Calculated properties

Task: estimate the ωB97X-D3(BJ) result for gaseous GeOBr2⁺ (doublet, cation of: dibromooxogermanium).
Answer: energy of zero-point vibrations 0.120 eV

Task: estimate the ωB97X-D3(BJ) result for gaseous C2F3Br⁻ (doublet, anion of: bromotrifluoroethylene).
Answer: energy of zero-point vibrations 0.458 eV, lowest harmonic vibrational wavenumber 19 cm-1 and highest harmonic vibrational frequency 1781 cm-1

Task: estimate the ωB97X-D3(BJ) result for gaseous RhCl3⁺ (quartet, cation of: rhodium trichloride) (remark: a ground state's spin is unsure).
Answer: energy of zero-point vibrations 0.107 eV

Task: estimate the ωB97X-D3(BJ) result for gaseous Sn(vinyl)3⁺ (singlet, cation of: trivinyltin).
Answer: energy of zero-point vibrations 3.464 eV